GGA-PBEsol run on Sc2Ni2O7 (scandium nickel oxide) (space group Fd-3m, No. 227), Pd_Ni, 1-in-8 replacement (remark: doubtful: two programs disagree under PBEsol) finished: energy of substitution = 0.97 eV